Computed values

r2SCAN gives FeGa2Se4 (space group P-42m) an elastic constant (C11) of 69.4 GPa, an elastic constant (C12) of 44.5 GPa, an elastic constant (C13) of 32.5 GPa, an elastic constant (C33) of 68.8 GPa, an elastic constant (C44) of 34.3 GPa and an elastic constant (C66) of 44.1 GPa.
r2SCAN predicts that Ca$_{2}$PdAuP$_{2}$ (space group P$\bar{6}$m2, hexagonal) has an elastic constant (C11) of 179 GPa, an elastic constant (C12) of 102 GPa, an elastic constant (C13) of 34.6 GPa, an elastic constant (C33) of 103 GPa and an elastic constant (C44) of 30.7 GPa.